First-principles data

compound & symmetry & functional & phonon free energy Fph(50 K) [meV atom⁻¹] & phonon free energy Fph(100 K) [meV atom⁻¹] & phonon free energy Fph(200 K) [meV atom⁻¹] & phonon free energy Fph(298 K) [meV atom⁻¹] & phonon free energy Fph(600 K) [meV atom⁻¹] & phonon free energy Fph(1000 K) [meV atom⁻¹] \\
\hline
Tb2NiMnO6 & P21/c & r2SCAN+U & 65 & 63 & 55 & 39 & -47 & -216 \\
rhombohedral boron carbide & - & r2SCAN meta-GGA & 139 & 139 & 138 & 135 & 102 & 14 \\
ZnGaAlSe4 & I-4 & r2SCAN meta-GGA & 32 & 28 & 9 & -22 & -157 & -395 \\
double perovskite Sr2DySbO6 & - & r2SCAN meta-GGA & 57 & 55 & 43 & 23 & -76 & -264 \\
MgZnCoF6 & P-31c & r2SCAN+U & 52 & 51 & 41 & 22 & -74 & -258 \\
RaF2 (radium fluoride) & Fm-3m & r2SCAN meta-GGA & 30 & 25 & 5 & -26 & -165 & -408 \\
ikunolite (Bi4S3) & - & r2SCAN+rVV10 & 20 & 12 & -17 & -58 & -228 & -512 \\
Ag2AsPS4 & P1 & r2SCAN+rVV10 & 36 & 31 & 9 & -22 & -158 & -398 \\
NaSrP & P-62m & r2SCAN+rVV10 & 30 & 26 & 7 & -23 & -157 & -395 \\
Nb2PdSe2S4 & C2/m & r2SCAN+rVV10 & 40 & 38 & 23 & -2 & -118 & -332 \\
Cu2HgSnTe2S2 & Fmm2 & r2SCAN+rVV10 & 24 & 18 & -8 & -46 & -204 & -472 \\
NaBaP & P-62m & r2SCAN+rVV10 & 25 & 21 & -2 & -36 & -183 & -437 \\
C15 HfZn2 & - & r2SCAN meta-GGA & 26 & 21 & 0.0 & -33 & -177 & -428 \\
CaBi2RuO8 & P2/m & r2SCAN meta-GGA & 57 & 55 & 44 & 25 & -72 & -257 \\
MgTi2O5 (magnesium dititanate) & C2/c & r2SCAN meta-GGA & 74 & 73 & 67 & 55 & -18 & -170 \\
A15 V3Co & - & r2SCAN meta-GGA & 43 & 42 & 31 & 11 & -93 & -290 \\